Computed values

TlTeS [P1] (+2.25% biaxial strain in the (001) plane, other dimensions held) was studied in r²SCAN (remark: doubtful), where its low-frequency dielectric constant equals 22.

Within r²SCAN, Ba2SrO3 [Immm] (-3% uniaxial strain along [010]) is found to have a low-frequency dielectric constant of 57.

When unstrained AlAs (zincblende, F-43m) is measured, the static permittivity is 10.1 (300 K). Within r²SCAN, aluminium arsenide (+2% biaxial strain in the (111) plane, other dimensions held) is found to have a low-frequency dielectric constant of 11.

SrMgO4 [C2] was studied in GGA-PBEsol, where its low-frequency dielectric constant equals 9.